DFT results

At the HSE06 (partly with r2SCAN force constants) + T-matrix and Boltzmann transport level, Sb on Ga's site in ZnInGaO4 in R3m (ordered model, charge +2, no free-carrier scattering, 1e20 defects/cm³) (remark: the same calculation in r2SCAN missed its lab check on dopants that give free carriers; the defect's scattering is probably a little low; the real, disordered material conducts heat much less well) shows a mean phonon-defect scattering rate from the force-constant change alone (0.5 THz) of 0.0084 ns⁻¹, a mean phonon-defect scattering rate from the force-constant change alone (1 THz) of 0.12 ns⁻¹, a mean phonon-defect scattering rate from the force-constant change alone (1.5 THz) of 0.56 ns⁻¹, a mean phonon-defect scattering rate from the force-constant change alone (2 THz) of 1.7 ns⁻¹, a mean phonon-defect scattering rate from the force-constant change alone (3 THz) of 27 ns⁻¹ and a mean phonon-defect scattering rate from the force-constant change alone (4 THz) of 34 ns⁻¹.
According to HSE06 (partly with r2SCAN force constants) + T-matrix and Boltzmann transport, a Mg$_{i}$ center in gallium arsenide (N$_{defect}$ = 1e20 cm^-3, charge state +2, free-carrier scattering omitted) (remark: the same calculation in r2SCAN missed its lab check on dopants that give free carriers; the defect's scattering is probably a little low) has a mean phonon-defect scattering rate from the force-constant change alone (0.5 THz) of 0.0049 ns⁻¹, a mean phonon-defect scattering rate from the force-constant change alone (1 THz) of 0.12 ns⁻¹, a mean phonon-defect scattering rate from the force-constant change alone (1.5 THz) of 1.2 ns⁻¹, a mean phonon-defect scattering rate from the force-constant change alone (2 THz) of 19 ns⁻¹, a mean phonon-defect scattering rate from the force-constant change alone (3 THz) of 61 ns⁻¹ and a mean phonon-defect scattering rate from the force-constant change alone (4 THz) of 46 ns⁻¹.
According to PBEsol (partly with r2SCAN force constants) + T-matrix and Boltzmann transport, a Se$_{Ge}$ center in zincblende GeSi (ordered structure, +2 charge state, defect concentration 1×10²⁰ cm⁻³, electron-phonon scattering neglected) (remark: the same calculation in r2SCAN missed its lab check on dopants that give free carriers; from a small supercell, whose images affect the defect strongly; the real, disordered material conducts heat much less well) has a mean phonon-defect scattering rate from the force-constant change alone (0.5 THz) of 0.0051 ns⁻¹, a mean phonon-defect scattering rate from the force-constant change alone (1 THz) of 0.084 ns⁻¹, a mean phonon-defect scattering rate from the force-constant change alone (1.5 THz) of 0.45 ns⁻¹, a mean phonon-defect scattering rate from the force-constant change alone (2 THz) of 2.0 ns⁻¹, a mean phonon-defect scattering rate from the force-constant change alone (3 THz) of 28 ns⁻¹ and a mean phonon-defect scattering rate from the force-constant change alone (4 THz) of 10 ns⁻¹.
At the PBEsol (partly with r2SCAN force constants) + T-matrix and Boltzmann transport level, a Ge$_{C}$ center in carbon in Fd$\bar{3}$m (neutral charge state, defect density 1×10²⁰ cm⁻³) (remark: the same calculation in r2SCAN missed its lab check) shows a mean phonon-defect scattering rate from the force-constant change alone (4 THz) of 0.077 ns⁻¹, a mean phonon-defect scattering rate from the force-constant change alone (6 THz) of 0.41 ns⁻¹, a mean phonon-defect scattering rate from the force-constant change alone (8 THz) of 1.5 ns⁻¹, a mean phonon-defect scattering rate from the force-constant change alone (12 THz) of 11 ns⁻¹, a mean phonon-defect scattering rate from the force-constant change alone (16 THz) of 85 ns⁻¹ and a mean phonon-defect scattering rate from the force-constant change alone (24 THz) of 62 ns⁻¹.